DFT results

[RPBE ΔSCF on r²SCAN+rVV10 geometries] clean Cu(111), surface Cu atom (bonded to 9 Cu, and to C of the adsorbate; 0.2 Å above the adsorbate-free surface's top heavy atom) beside the adsorbed product of the step Cu(acac)2 → Cu(acac)* + acac*, adsorbed at a surface density of 1.14 × 10¹⁴ per cm² (remark: its lab check passed, but had no case like this; the product may have lower forms): BE(Cu 2p3/2) relative to the Fermi edge with single-line experimental calibration = 932.60 eV, copper 2p3/2 core-electron binding energy shift (ΔCEBE) from the same level in the substrate = -0.21 eV